* Pb<sub>2</sub>SiGe<sub>2</sub> [Cm]: DFT (r2SCAN) formation energy 0.24 eV per atom
* ordered SnS<sub>0.2</sub>Se<sub>0.6</sub>Te<sub>0.2</sub> [I4mm]: hybrid DFT (HSE06) formation energy -0.34 eV per atom